crystal	symmetry	functional	remark	formation energy [eV per atom]	measured
GeSi3O8	Pmm2	PW91	doubtful: it includes the strain energy of another functional's geometry	-2.36	-
Li4Ga4SSe7	P3m1	MACE-MPA-0 (machine-learned potential)	doubtful: it includes the strain energy of another functional's geometry	-0.65	-
LaCo2Si	R-3m	PBE	-	-0.38	-
Pt2Pd2GeSi3	Pm	PBE	-	-0.54	-
Na6SnWO8	P2	PBEsol	-	-1.89	-
PtPdIr2Si4	Pm	r²SCAN	doubtful: it includes the strain energy of another functional's geometry	-0.72	-
Ni-Ag-In compound NiAgIn	P6_3/mmc	PET-OMat-S (machine-learned potential)	-	0.14	-
rocksalt zirconium(III) nitride	-	PBEsol	-	-1.97	formation enthalpy -364.91 kJ/mol (298 K)
Ir-Zr-Ga compound Ir4ZrGa3	Im-3m	PBE	-	-0.48	-
MoSTe	P63mc	vdW-DF	-	-0.53	-
Hf2VN3 (hafnium vanadium nitride)	P-3m1	LAK	doubtful: it includes the strain energy of another functional's geometry	-1.53	-
Ce-Al-Sn compound CeAlSn	I4_1md	PBEsol	-	-0.42	-
NaLiTa2S6	R3	MACE-MPA-0 (machine-learned potential)	-	-0.92	-
CdHgCu4Si2Se8	Pm	PBE	doubtful: it includes the strain energy of another functional's geometry	-0.32	-
Ge2BiSbS5	Cm	PET-OMat-S (machine-learned potential)	-	-0.23	-
SnSiO4	Pmma	r²SCAN	-	-2.14	-
RbAg3O2 (rubidium silver oxide)	P-3m1	LDA	doubtful: it includes the strain energy of another functional's geometry	-0.38	-
ZrSn3S2Se6	P3m1	PBE+D3(BJ)	-	-0.66	-
V2SeS	P-6m2	r2SCAN+D3(BJ)-ATM	-	-0.85	-
IrPt2TiSi4	Pm	revPBE	doubtful: it includes the strain energy of another functional's geometry	-0.57	-
CsRbSnI6	F-43m	LDA	doubtful: it includes the strain energy of another functional's geometry	-1.23	-
SmLuCl6 (samarium lutetium chloride)	P-6	PBEsol	-	-2.18	-
ordered Ge0.5Si0.5C	Pmm2	LDA	-	0.66	-
Pb2Hg2S3Se	P3m1	PET-OMat-S (machine-learned potential)	-	-0.26	-